When a BaZnO2(10-10) slab in P3121 is calculated with r2SCAN+rVV10, the surface energy γ is 1.15 J/m2.

We ran r2SCAN on a Sr2ZnIrO6(213) slab in I4/m and found that its surface energy γ is 1.18 J/m2.

When a zinc-blende FeN(110) slab in F-43m (nonmagnetic calculation) is calculated with PBEsol, the surface energy γ is 1.67 J/m2.

We ran r2SCAN on the (10-10) surface of Hf3MoZn2 in P-3m1 and found that its surface energy γ is 2.02 J/m2.

We ran r2SCAN on the (0001) surface of ZrNb2C2 in R-3m and found that its surface energy γ is 2.56 J/m2.

When a Tl3Mn2F7(001) slab in I4/mmm is calculated with r2SCAN, the surface energy γ is 0.16 J/m2.

We ran r2SCAN on a LiZr2N3(110) slab in Cmcm and found that its surface energy γ is 1.16 J/m2.

We ran r2SCAN on an YRu3B2(11-20) slab in P6/mmm and found that its surface energy γ is 2.31 J/m2.

When the (10-11) surface of Li4MgAu in P3m1 is calculated with r2SCAN, the surface energy γ is 0.57 J/m2.

When an ordered In0.75Ga0.25As(110) slab in P-43m is calculated with r2SCAN+rVV10, the surface energy γ is 0.54 J/m2.

When the (211) surface of Sr3Ta4O12 in Im-3 is calculated with r2SCAN, the surface energy γ is 1.49 J/m2.

We ran r2SCAN+rVV10 on a ZnGaAsS(11-23) slab in R3m (remark: may be polar) and found that its surface energy γ is 0.93 J/m2.

We ran r2SCAN+rVV10 on a Gd2SnI2(0001) slab in P-3m1 and found that its surface energy γ is 0.10 J/m2.

When a RbSmSe4(110) slab in P4/nbm is calculated with r2SCAN+rVV10, the surface energy γ is 0.60 J/m2.

When a BaYCuS3(130) slab in Cmcm is calculated with r2SCAN, the surface energy γ is 0.50 J/m2.

We ran r2SCAN on the (101) surface of RuCu2Ga7 in P4/mnc and found that its surface energy γ is 1.01 J/m2.

We ran r2SCAN on a CrAl7(101) slab in Cmmm and found that its surface energy γ is 0.96 J/m2.

We ran r2SCAN on a CaAgAs(100) slab in Pnma and found that its surface energy γ is 0.92 J/m2.

When a Sr3Nb2O8(11-20) slab in R-3m is calculated with r2SCAN+rVV10, the surface energy γ is 0.88 J/m2.

We ran r2SCAN on a Ba2TbWO6(331) slab in Fm-3m and found that its surface energy γ is 1.27 J/m2.

We ran r2SCAN+rVV10 on a SrIn2Bi2(10-12) slab in P63/mmc and found that its surface energy γ is 0.61 J/m2.

We ran r2SCAN on a MnBe2(11-20) slab in P63/mmc and found that its surface energy γ is 2.83 J/m2.

When a Ti7Ni6(10-14) slab in R-3m is calculated with r2SCAN, the surface energy γ is 2.25 J/m2.

When the (110) surface of Zn4Si2O7(OH)2·H2O in Imm2 is calculated with r2SCAN+rVV10, the surface energy γ is 0.66 J/m2.